Calculated properties

LDA run on BaAl4 (I4/mmm), biaxial ε∥ = +1.5%, (001) plane finished: strain perpendicular to the (001) plane = -0.968 %